Simulation summary

formula & case & method & remark & energy change on moving the solute from its most stable site in bulk Mo to this site (negative if bound) [eV] \\
\hline
interstitial O in a bcc Mo Σ27 (1 -4 1)/(-11 -4 5) asymmetric GB with 35.4° misorientation & site ranked 27 of 87 from the most stable by a learned potential, 0.79 solute atoms per nm² & RPBE & not checked against measurements & -1.84 \\